Calculated properties

At the r²SCAN-D4//ωB97X-D3(BJ) level, the reaction RuCl3(OH)(g) → RuCl2(OH)(g) + Cl(g) (remark: not checked against measurements; a ground state's spin is unsure) shows a bond dissociation energy (BDE) at 0 K of 2.67 eV.

According to B2GP-PLYP-D3(BJ)//ωB97X-D3(BJ), the reaction BOCl(g) → BO(g) + Cl(g) (remark: not checked against measurements) has a bond dissociation energy (BDE) at 0 K of 5.10 eV.

According to ωB97M-V//ωB97X-D3(BJ), the gas-phase dissociation SnH2I → SnHI + H (remark: not checked against measurements) has a bond dissociation energy (BDE) at 0 K of 1.64 eV.

According to PBE0-D3(BJ)//ωB97X-D3(BJ), the gas-phase dissociation Ga(CH2SiMe3)Cl2 → GaCl2 + CH2SiMe3 (remark: not checked against measurements) has a bond dissociation energy (BDE) at 0 K of 3.20 eV.

At the B2GP-PLYP-D3(BJ)//ωB97X-D3(BJ) level, the gas-phase dissociation P(O)H → PO + H (remark: not checked against measurements) shows a bond dissociation energy (BDE) at 0 K of 2.68 eV.

According to B2GP-PLYP-D3(BJ)//ωB97X-D3(BJ), the gas-phase dissociation SiMe3(OiPr) → SiMe2(OiPr) + CH3 (remark: not checked against measurements) has a bond dissociation energy (BDE) at 0 K of 3.89 eV.

According to B2GP-PLYP-D3(BJ)//ωB97X-D3(BJ), the gas-phase dissociation Hf(MeCp)2Me → Hf(MeCp)2 + CH3 (remark: not checked against measurements; a ground state's spin is unsure) has a bond dissociation energy (BDE) at 0 K of 3.28 eV.

At the B2GP-PLYP-D3(BJ)//ωB97X-D3(BJ) level, the gas-phase dissociation BHEt → BH + C2H5 (remark: not checked against measurements) shows a bond dissociation energy (BDE) at 0 K of 3.49 eV.

According to CCSD(T)//ωB97X-D3(BJ), the reaction InCl2(OSiH3)(g) → InCl(OSiH3)(g) + Cl(g) (remark: not checked against measurements) has a bond dissociation energy (BDE) at 0 K of 3.69 eV.

At the PBE0-D3(BJ)//ωB97X-D3(BJ) level, the gas-phase dissociation GeMe(NH2) → GeMe + NH2 (remark: not checked against measurements) shows a bond dissociation energy (BDE) at 0 K of 3.69 eV.

At the r²SCAN-D4//ωB97X-D3(BJ) level, the gas-phase dissociation WF2Cl4 → WFCl4 + F (remark: not checked against measurements) shows a bond dissociation energy (BDE) at 0 K of 4.30 eV.

According to CCSD(T)//ωB97X-D3(BJ), the gas-phase dissociation GeCl(NH2)3 → Ge(NH2)3 + Cl (remark: not checked against measurements) has a bond dissociation energy (BDE) at 0 K of 4.30 eV.

At the ωB97M-V//ωB97X-D3(BJ) level, the gas-phase dissociation ZnEtI → ZnEt + I (remark: not checked against measurements) shows a bond dissociation energy (BDE) at 0 K of 3.38 eV.

According to B2GP-PLYP-D3(BJ)//ωB97X-D3(BJ), the gas-phase dissociation i-C3F7I → CF3CFICF2 + F (parent molecule: heptafluoro-2-iodopropane) (remark: not checked against measurements) has a bond dissociation energy (BDE) at 0 K of 5.04 eV.

At the B2GP-PLYP-D3(BJ)//ωB97X-D3(BJ) level, the gas-phase dissociation SiH2(iPr) → SiH2 + iPr (remark: not checked against measurements) shows a bond dissociation energy (BDE) at 0 K of 2.47 eV.

At the r²SCAN-D4//ωB97X-D3(BJ) level, the reaction CH2FBr(g) → CH2F(g) + Br(g) (remark: not checked against measurements) shows a bond dissociation energy (BDE) at 0 K of 2.85 eV.